Boron trapped by the tungsten vacancy in WN (tungsten mononitride) [Pm3̄m, cubic] (B next to 3 N, including the vacancy's formation, B taken from α-rhombohedral B, removed W referred to the pure element) was studied in RPBE on rescaled r2SCAN geometries (remark: not checked against measurements), where its heat of solution without zero-point correction equals 2.74 eV.
Within optB86b-vdW on r2SCAN geometries, a Zr atom occupying an Al lattice site (ZrAl) in Mo₃Al [Pm3̄n, cubic] (rich limits set by the pure elements or spontaneous vacancies, ignoring other compounds) (remark: not checked against measurements) is found to have a Zr impurity formation energy in the Mo-rich limit, referenced to bulk Zr of 0.96 eV and a Zr impurity formation energy in the Al-rich limit, referenced to bulk Zr of 1.87 eV.
Within optB86b-vdW on r2SCAN geometries, interstitial Be in MoN [Pnma] (remark: not checked against measurements; the perfect host can distort, which makes this less sure) is found to have a solution energy of Be relative to bulk Be of 1.95 eV.
Pd_i in amorphous Cu₅₀Ta₅₀ (relaxed from the largest voids, mean over sites) was studied in PBEsol on r2SCAN geometries (remark: not checked against measurements; a learned potential made the glass), where its solution energy relative to bulk Pd equals -0.20 eV and its E_sol at the saddle point of the easiest hop, referenced to bulk Pd equals 1.14 eV.
Titanium-site potassium in titanium disilicide (TiSi₂) [Cmcm, no. 63] was studied in r2SCAN (remark: not checked against measurements), where its dissolution energy of K with elemental bulk K and Ti as reference states equals 6.33 eV.
Within RPBE on r2SCAN geometries, a Re atom occupying a Ta lattice site (ReTa) in Ta₂C (tantalum hemicarbide) [P3̄m1, trigonal] (rich limits set by the pure elements or spontaneous vacancies, ignoring other compounds) (remark: not checked against measurements) is found to have a Re impurity formation energy in the Ta-rich limit, referenced to bulk Re of 1.20 eV and a Re impurity formation energy in the C-rich limit, referenced to bulk Re of 0.21 eV.
Argon trapped by the carbon vacancy in Ti₂AlC [P6₃/mmc, hexagonal] (Ar next to 6 Ti, including the vacancy's formation, Ar taken from Ar gas, removed C referred to the pure element) was studied in r2SCAN (remark: not checked against measurements), where its heat of solution without zero-point correction equals 8.81 eV and its ZPE-corrected solution energy equals 8.87 eV.
Within r2SCAN+rVV10, one Ar atom in TiSi₂O₆ glass (at one cell's lowest site, centred 3.26 Å from the nearest atom of the undisturbed glass, closest contact Ar to O 3.33 Å) (remark: not checked against measurements; a learned potential made the glass; bonds of the glass change) is found to have an incorporation energy E_inc (free-gas reference, negative means bound) of -0.28 eV and an E_sol(with ZPE) − E_sol(without ZPE) of 0.01 eV.
Within PBEsol on r2SCAN geometries, a Mg atom occupying a Si lattice site (MgSi) in Pd₂Si (palladium silicide) [P6̄2m, hexagonal] (the lowest of the inequivalent sites, rich limits set by the pure elements or spontaneous vacancies, ignoring other compounds) (remark: not checked against measurements) is found to have a Mg impurity formation energy in the Pd-rich limit, referenced to bulk Mg of -1.70 eV and a Mg impurity formation energy in the Si-rich limit, referenced to bulk Mg of 0.59 eV.
an extra Be atom in amorphous Hf41Si11N48 (relaxed from the largest voids, mean over sites) was studied in r2SCAN (remark: not checked against measurements; a learned potential made the glass), where its solution energy relative to bulk Be equals 0.32 eV.
Within r2SCAN, a W atom occupying a Mo lattice site (WMo) in MoP (molybdenum phosphide) [P6̄m2, hexagonal] (remark: not checked against measurements) is found to have a dissolution energy of W with elemental bulk W and Mo as reference states of 0.53 eV.
Boron trapped by the oxygen vacancy in IrO₂ (iridium oxide) [P4₂/mnm, tetragonal] (B next to 3 O, host Ir displaced off the lattice sites, including the vacancy's formation, B taken from α-rhombohedral B, removed O referred to the pure element) was studied in RPBE on rescaled r2SCAN geometries (remark: not checked against measurements), where its heat of solution without zero-point correction equals 1.97 eV.
A Bi atom occupying a N lattice site (BiN) in Ta₄N₅ [I4/m, tetragonal] (the lowest of the inequivalent sites) was studied in PBEsol on r2SCAN geometries (remark: not checked against measurements), where its dissolution energy of Bi with bulk Bi and N₂ as reference states equals 8.69 eV.
Within r2SCAN, a Cd atom occupying a C lattice site (CdC) in ZrC (zirconium carbide) [Fm3̄m, cubic] (rich limits set by the pure elements or spontaneous vacancies, ignoring other compounds) (remark: not checked against measurements) is found to have a Cd impurity formation energy in the Zr-rich limit, referenced to bulk Cd of 4.04 eV and a Cd impurity formation energy in the C-rich limit, referenced to bulk Cd of 5.18 eV.
Sulfur trapped by the rhodium vacancy in RhAl (rhodium aluminide) [Pm3̄m, cubic] (S next to 8 Al and 5 Rh, including the vacancy's formation, S taken from H2S with release of H2, removed Rh referred to the pure element) was studied in r2SCAN (remark: not checked against measurements), where its heat of solution without zero-point correction equals 4.28 eV and its ZPE-corrected solution energy equals 4.18 eV.
A Re atom occupying an Al lattice site (ReAl) in CuAl₂ (copper dialuminide) [I4/mcm, tetragonal] (rich limits set by the pure elements or spontaneous vacancies, ignoring other compounds) was studied in r2SCAN (remark: not checked against measurements), where its Re impurity formation energy in the Cu-rich limit, referenced to bulk Re equals 0.70 eV and its Re impurity formation energy in the Al-rich limit, referenced to bulk Re equals 0.94 eV.
an extra Al atom in amorphous Ta36Si14N50 (relaxed from the largest voids, mean over sites) was studied in RPBE on r2SCAN geometries (remark: not checked against measurements; a learned potential made the glass; the glass settled further at some sites; an estimate, as the glass settled further at some sites), where its solution energy relative to bulk Al equals -0.13 eV.
Within RPBE on r2SCAN geometries, a Cd atom occupying a B lattice site (CdB) in TiB₂ (titanium diboride) [P6/mmm, hexagonal] (remark: not checked against measurements; may not be converged with the cell's size) is found to have a dissolution energy of Cd with elemental bulk Cd and B as reference states of 8.24 eV.
Interstitial Mn in HfB2 [P6/mmm] was studied in r2SCAN (remark: not checked against measurements; may not be converged with the cell's size; it pushes an atom of B off its site), where its solution energy of Mn relative to bulk Mn equals 8.71 eV.
Within r2SCAN+rVV10 on r2SCAN geometries, Rh_i in amorphous Al₃O₃N (charge -1, Fermi level at mid-gap, mean over cells' lowest sites) (remark: not checked against measurements; a learned potential made the glass) is found to have a solution energy relative to bulk Rh of 3.53 eV and an E_sol vs. isolated Rh atom of -2.25 eV.
Within r2SCAN, W on Al's site in NbAl3 [I4/mmm] (the lowest of the inequivalent sites) (remark: not checked against measurements) is found to have a dissolution energy of W with elemental bulk W and Al as reference states of 2.36 eV.
Ga_i in amorphous La₂Si₂O₇ (charge +2, Fermi level at mid-gap, mean over cells' lowest sites) was studied in PBEsol on r2SCAN geometries (remark: not checked against measurements; a learned potential made the glass), where its solution energy relative to bulk Ga equals 0.58 eV and its E_sol vs. isolated Ga atom equals -2.49 eV.
Within PBEsol on r2SCAN geometries, an Ru atom dissolved interstitially in amorphous SiBCN with 8% H content (charge 0, mean over cells' lowest sites) (remark: not checked against measurements; the glass is a bond-switching model; the guest binds to a flaw of the glass in some cells; the glass settled further in some cells) is found to have a solution energy relative to bulk Ru of 1.47 eV and an E_sol vs. isolated Ru atom of -6.30 eV.
Ni in an interstitial position (Niᵢ) in Hf (hafnium) [P6₃/mmc, hexagonal] was studied in r2SCAN (remark: not checked against measurements), where its solution energy of Ni relative to bulk Ni equals 1.25 eV.